First-principles data

We ran DFT-r2SCAN on 2H-barium manganite (P63/mmc) and found that its magnetic moment per atom is 0.00 Bohr magnetons per atom.
When the (131) surface plane of Al1 Lu2 Ni9 (Cmmm) is calculated with DFT-r2SCAN, the surface energy is 2.19 J m⁻².
When La1 O6 Ti3 (C2/m) is calculated with r2SCAN+U, the volume per atom is 13.6 A^3/atom.
We ran DFT-r2SCAN on trinickel tetraselenide (Fd-3m) and found that its largest local moment is 0.47 Bohr magnetons, its volume magnetization μ_0M is 0.04 T and its abs((N_↑ − N_↓)/(N_↑ + N_↓)) at E_F is 57 %.
We ran DFT-PBEsol on C3 Mn5 Mo1 (Cm) and found that its volume per atom is 9.8 A^3/atom.
We ran DFT-r2SCAN on Au2 F3 Ta1 (C2/c) (without spin polarization) and found that its ρ is 10.73 g cm⁻³, its cohesive energy per atom is 4.95 eV atom⁻¹ and its density of states at the Fermi level is 0.268 per eV per atom.
We ran DFT-r2SCAN on the (010) surface of Mn2Fe3Ge3 (Cmcm) and found that its surface energy is 1.30 J m⁻².
When Bi3 Sc3 Si4 (Pmmn) is calculated with r2SCAN+rVV10, the magnetic moment per atom is 0.00 Bohr magnetons per atom.
When PdSnGe (P3m1) is calculated with DFT-r2SCAN, the ρ is 7.60 g cm⁻³, the decomposition energy ΔE_d (compound minus competing phases) is 96 meV atom⁻¹, the cohesive energy per atom is 3.99 eV atom⁻¹ and the density of states at the Fermi level is 0.26 per eV per atom.
When pyrite-type osmium ditelluride is calculated with PBEsol, Reuss's bound at 300 K, the PBEsol-calculated K_Reuss at 300 K is 142.7 GPa.
We ran DFT-r2SCAN on Ag8 F32 K5 Sc1 (P422) and found that its magnetic moment per atom is 0.00 Bohr magnetons per atom.
When Cr2 Ir3 Ni1 (P-62m) (double counting: fixed, bands: pbesol, kelvin: 600) is calculated with PBEsol+DMFT at 600 K with a fixed double counting, paramagnetic, the DMFT-calculated electronic gap of the paramagnet is 0.0 eV, the DFT+DMFT mass enhancement factor is 1.60, the Sommerfeld parameter γ per f.u. in dynamical mean-field theory (DMFT) is 29.8 mJ/(mol K²), the maximum single-axis long-lived local moment of the paramagnetic phase from DMFT is 0.83 Bohr magnetons and the maximum DMFT instantaneous local moment √⟨m_z²⟩ is 2.29 Bohr magnetons.